r2SCAN meta-GGA predicts that the (1 0 1) face of TaNiAs₂ [Pnma, No. 62] (alternative slab cut, spin polarization off) has a work function of 4.44 eV.